DFT results

[HSE] Li3TaSe4 (I-42m): formation energy per atom = -1.13 eV/atom